DFT results

[PBEsol ΔSCF on r2SCAN+rVV10 geometries] pristine surface of amorphous Al2O3, surface Al atom (bonded to 3 O, and to F of the adsorbate; 0.6 Å below the adsorbate-free surface's top heavy atom) beside reacted HF (split into F (on Al) and H (on O)), adsorbed at a surface density of 0.90 × 10¹⁴ per cm² (remark: its lab check passed, but had no case like this; one small patch, and a learned potential made the glass; other products may be lower): Al 2p3/2 binding energy shift relative to the substrate peak = 0.49 eV
[RPBE ΔSCF on r2SCAN+rVV10 geometries] bare RuAl (110) substrate, Al atom (in C4H10AlO; bonded to O and C, and to 2 Ru of the surface) of reacted AlMe2(OiPr) (split into C4H10AlO (on Al and Ru) and CH3 (on Ru)), adsorbed at a surface density of 1.00 × 10¹⁴ per cm² (remark: its lab check passed, but had no case like this; other products may be lower): Al 2p3/2 binding energy shift relative to the substrate peak = 0.76 eV
[PBEsol ΔSCF on r2SCAN+rVV10 geometries] bare NiAl (110) substrate, surface Al atom (bonded to 6 Ni and 4 Al, and to Cl of the adsorbate; level with the adsorbate-free surface's top heavy atom; one of 3 alike) beside reacted PCl3 (split into P (on Al and Ni) and 3 × Cl (on Al and Ni)), adsorbed at a surface density of 1.08 × 10¹⁴ per cm² (remark: its lab check passed, but had no case like this; other products may be lower): Al 2p3/2 binding energy shift relative to the substrate peak = 0.37 eV
[HSE06 ΔSCF on r2SCAN+rVV10 geometries] bare AlN (10-10) substrate, surface Al atom (bonded to 3 N, and to N of the adsorbate; 0.1 Å below the adsorbate-free surface's top heavy atom) beside intact adsorbed N2, adsorbed at a surface density of 1.08 × 10¹⁴ per cm² (remark: its lab check passed, but had no case like this): Al 2p3/2 binding energy shift relative to the substrate peak = 0.91 eV
[PBEsol ΔSCF on r2SCAN+rVV10 geometries] β-Si3N4(0001) with 6.0 F and 6.0 NH per nm², Al atom (in C2H6Al; bonded to 2 C, and to F of the surface) of reacted AlMe3 (split into C2H6AlF (with F from the slab, with no bond to the surface) and CH3 (on Si)), adsorbed at a surface density of 0.67 × 10¹⁴ per cm² (remark: not checked against measurements; other products may be lower): aluminum 2p3/2 core-electron binding energy shift (ΔCEBE) from Al bonded to 3 C in an isolated Al(CH₃)₃ molecule = 0.30 eV
[HSE06 ΔSCF on r2SCAN+rVV10 geometries] silanol-terminated SiO2 (α-cristobalite, (101) face) with 4.9 single ≡Si–OH sites per nm², Al atom (bonded to C and 2 Cl, and to O of the surface) of intact adsorbed AlMeCl2, adsorbed at a surface density of 0.61 × 10¹⁴ per cm² (remark: not checked against measurements): core-level Al 2p3/2 binding-energy shift (relative to Al bonded to C and 2 Cl in gaseous AlMeCl2) = -1.35 eV
[HSE06 ΔSCF on r2SCAN+rVV10 geometries] gaseous triisobutylaluminium (Al(iBu)3), Al atom (bonded to 3 C), isolated molecule (remark: its lab check passed, but lacked some of these elements): XPS chemical shift of Al 2p3/2 vs. Al bonded to 3 Cl in AlCl3(g) = -3.99 eV
[r2SCAN ΔSCF on r2SCAN+rVV10 geometries] Si(100)-(2×1) with the dangling bond of every dimer atom saturated by one H, Al atom (in C6H19AlN3; bonded to 3 N, and to Si of the surface) of reacted Al(NMe2)3 (turned into C6H19AlN3 (with H from the slab, on Si)), adsorbed at a surface density of 0.85 × 10¹⁴ per cm² (remark: not checked against measurements; other products may be lower): core-level Al 2p3/2 binding-energy shift (relative to Al bonded to 3 N in gaseous Al(NMe2)3) = -1.16 eV, initial-state part of the Al 2p3/2 shift (relative to Al bonded to 3 N in gaseous Al(NMe2)3) = 0.62 eV, final-state (screening) part of the Al 2p3/2 shift (relative to Al bonded to 3 N in gaseous Al(NMe2)3) = -1.78 eV
[r2SCAN ΔSCF on r2SCAN+rVV10 geometries] Ru(0001) with 1 ML of H in fcc sites, Al atom (bonded to 3 Cl, and to Ru of the surface) of intact adsorbed AlCl3, adsorbed at a surface density of 0.99 × 10¹⁴ per cm² (remark: not checked against measurements): ΔEB(Al 2p3/2) relative to Al bound to 3 Cl in AlCl3(g), with the adsorbate-free work function φ added to the Fermi-referenced EB = -3.97 eV, initial-state (IS) shift of the Al 2p3/2 core-electron binding energy from that of Al attached to 3 Cl in gaseous AlCl3, corrected by adding the adsorbate-free surface's work function = -1.39 eV, core-hole screening part of ΔEB(Al 2p3/2) relative to Al coordinated by 3 Cl in AlCl3(g), with the adsorbate-free work function Φ added = -2.58 eV
[HSE06 ΔSCF on r2SCAN+rVV10 geometries] gaseous chlorodimethylaluminium (AlMe2Cl), Al atom (bonded to 2 C and Cl), isolated gas-phase molecule (remark: its lab check passed, but lacked some of these elements): XPS chemical shift of Al 2p3/2 vs. Al bonded to 3 Cl in AlCl3(g) = -2.20 eV
[PBEsol ΔSCF on r2SCAN+rVV10 geometries] bare CoSi2(111), ending in a Si-Co-Si trilayer, Al atom (in C4H10AlO; bonded to O and C, and to Co of the surface) of reacted AlMe2(OiPr) (split into C4H10AlO (on Co and Si) and CH3 (on Si)), coverage 0.91 per nm² (remark: not checked against measurements; other products may be lower): core-level Al 2p3/2 binding-energy shift (relative to Al bonded to O and 2 C in gaseous AlMe2(OiPr), after adding the adsorbate-free surface's work function) = -0.90 eV
[r2SCAN ΔSCF on r2SCAN+rVV10 geometries] gaseous tris(tert-butyl)aluminium (Al(tBu)3), Al atom (bonded to 3 C), isolated gas-phase molecule (remark: its lab check passed, but lacked some of these elements): XPS chemical shift of Al 2p3/2 vs. Al bonded to 3 Cl in AlCl3(g) = -3.98 eV, initial-state Al 2p3/2 chemical shift referenced to Al bonded to 3 Cl atoms in the free AlCl3 molecule = -3.35 eV, final-state contribution to the Al 2p3/2 core-level shift relative to Al bonded to 3 Cl in gas-phase AlCl3 = -0.63 eV